RhO2/c-BN(110)
functional: r²SCAN
interface energy: -1.08 J/m²

ReSi/Si(001), with Ge segregated at the interface
functional: r²SCAN
interface energy: 1.52 J/m²

LaZn5/GaN(10-10)
functional: r²SCAN
interface energy: 0.71 J/m²

Ti/Ga2AsSb(110)
functional: r²SCAN
interface energy: -0.82 J/m²